Computed values

Task: estimate the r²SCAN+rVV10 result for SnGe7Si4 (space group P3m1) (remark: doubtful: it includes the strain energy of another functional's geometry).
Answer: ΔH_f 0.08 eV atom⁻¹

Q: What does LDA give for Al4In4Sb5As3 (space group P3m1)?
A: The ΔH_f is -0.16 eV atom⁻¹.

Task: estimate the PBE+U result for NaGdTi2O6 (space group Pmn21).
Answer: ΔH_f -3.42 eV atom⁻¹

Q: What does PBE give for CrTaN2 (space group P4/mmm) (remark: doubtful: it includes the strain energy of another functional's geometry)?
A: The ΔH_f is -0.68 eV atom⁻¹.